Simulation summary

hybrid DFT (HSE06) predicts that As1 Nb7 O32 V8 [P1] has a mass density of 5.41 g/cm^3 and an energy above the lowest-energy combination of other phases of 73 meV atom⁻¹.
r2SCAN+rVV10 gives Ni2Zr25Br48 [R3m] a G of 22 GPa and an E-modulus of 54 GPa.
DFT (r2SCAN) gives Mg22 Sn1 Te24 [Amm2] a magnetization M of 0.00 μB/atom.
DFT (r2SCAN) gives the (20-23) facet of C3 Mo1 Zr2 [P6$_{3}$/mmc] (remark: perhaps lowered by a distortion) a specific surface energy of 2.68 J/m².
HSEsol predicts that O16 Pb3 Pt2 Sn3 [P2] has an enthalpy of formation of -1.10 eV/atom.
DFT (r2SCAN) gives Al3 Ba2 Cs1 La4 O22 Ta2 Ti2 [P2$_{1}$/c] a mass density of 6.60 g/cm^3, an energy above the lowest-energy combination of other phases of 29 meV atom⁻¹ and an atomization energy per atom of 6.72 eV/atom.
DFT (r2SCAN) predicts that the (11-2) surface of Sc5Ir2O12 [C2/m] has an E$_{ad}$ (intact CH$_{4}$, r2SCAN) of -0.26 eV.
the study of doping limits (r2SCAN+rVV10, against HSE06's band edges) gives Ge2O3 [R-3] a p-type doping limit relative to the valence band maximum of 0.06 eV and an n-type pinning energy below the CBM of 1.28 eV.
hybrid DFT (HSE06) gives zinc silicate [R-3] a computed bandgap of 4.83 eV. Experiment gives Zn2SiO4 (R-3) a band gap of 5.4 eV (willemite).
DFT (r2SCAN) gives the (111) facet of Li1 Pd2 Sn1 [Fm-3m] a specific surface energy of 1.02 J/m².
r2SCAN+rVV10 gives the (211) facet of Bi1 Pd4 Pt4 [I4/mmm] a work function φ of 4.89 eV.
DFT (r2SCAN) gives the (0001) facet of ilmenite lithium niobate a specific surface energy of 0.33 J/m².